Calculated properties

| formula | space group | theory | remark | total energy with respect to the I212121-ordered phase [meV/atom] |
|---|---|---|---|---|
| ordered Sn$_{0.125}$Si$_{0.375}$Ge$_{0.5}$ | I$\bar{4}$2m | optB88-vdW | doubtful: it includes the strain energy of another functional's geometry | 0.926 |
| GeSSe | Cc | LDA | doubtful: it includes the strain energy of another functional's geometry | 0.537 |